Simulation summary

trigonal Al4GaInAs6 [P3m1, trigonal] | DFT-PBEsol | directional harmonic mean hole mass ⟨1/m_h*⟩⁻¹: 0.220 m_e